Crystal	Symmetry	Case	Method	Remark	Electron affinity χ [eV]
Mg2CdS3	Fdd2	(010) surface, 18.1 Å film	PBEsol	-	3.88
Pb3Se2Te	P-3m1	(10-10) surface, 11.4 Å film	r2SCAN+rVV10	-	3.96
Ag₂ClBr	I4̄2d, tetragonal	(110) surface, 4.2 Å thick layer	PBEsol	-	3.83
LiCaSb	Pnma	(001) surface, 16.4 Å film	HSE12	-	1.57
In₂S₂Se	R3̄m, rhombohedral	two-dimensional structure, 1 layer thick	HSE06+D3	-	5.65
Mg₂SSe	I4̄2d, tetragonal	(110) surface, 8.2 Å thick layer	PBEsol+D3(BJ)	-	3.35
CrAlF₆	R3̄, rhombohedral	(112̄0) surface, 5.0 Å thick layer	PBEsol	-	6.61
magnesium telluride	P4₂/mnm, tetragonal	(100) surface, 15.5 Å thick layer	PBEsol	-	3.76
Mo₂S₃Se	Pmc2₁, orthorhombic	two-dimensional structure, 2L	LDA	doubtful	4.75
LiCNS	Pnma, orthorhombic	(010) surface, 9.1 Å thick layer	vdW-DF3-opt2	-	2.38
KNa4I5	Immm	(100) surface, 4.6 Å film	r2SCAN	-	1.76
Pb₂SeTe	I4₁/amd, tetragonal	(100) surface, 6.3 Å thick layer	PBEsol	-	3.41
SnHgS₂	R3̄m, rhombohedral	(112̄0) surface, 5.4 Å thick layer	HSE06	-	4.08
BiSb₃Te₆	Pm, monoclinic	two-dimensional structure, 2L	PBE0@PBE	-	3.96
Mg₂Cd₂HgS₅	Cm, monoclinic	(010) surface, 6.1 Å thick layer	rSCAN	-	3.80
AgInSeTe	R3m, rhombohedral	(112̄0) surface, 6.7 Å thick layer	PBEsol	-	4.69
HgAsP	P3m1	(11-20) surface, 7.0 Å film	HISS	-	4.62
Ga₂PBi	I4̄2d, tetragonal	(110) surface, 4.2 Å thick layer	PBEsol	-	3.66
TiSnS₄	Imma, orthorhombic	(110) surface, 10.0 Å thick layer	r2SCAN	-	5.35
Ba₂CaMoO₆	C2/m, monoclinic	(010) surface, 11.7 Å thick layer	HSE12s+SOC	-	2.56
FrZnAs	P6̄m2, hexagonal	(112̄0) surface, 8.5 Å thick layer	HSE06	-	1.98
RbBeI₃	C2/m, monoclinic	(001) surface, 12.0 Å thick layer	HSE06	-	1.46
Cd₂SSe	I4̄2d, tetragonal	(110) surface, 8.4 Å thick layer	r2SCAN	-	4.19
Zn₃S₂Se	P3m1, trigonal	(112̄0) surface, 7.7 Å thick layer	HSE06@PBE	-	3.34